DFT results

Calculations on an Al interstitial defect in hexagonal gallium mononitride (net charge +1 e) with r2SCAN meta-GGA yield a distance from Al to N (the 3 nearest N) of 1.92 Å, a stretching force constant between Al and N (the 3 nearest N) of 7.7 eV/Å², a distance from Al to N (the 4th nearest N) of 2.01 Å, a stretching force constant between Al and N (the 4th nearest N) of 2.2 eV/Å², a distance from Al to Ga (the nearest Ga) of 2.21 Å and a stretching force constant between Al and Ga (the nearest Ga) of 14.6 eV/Å².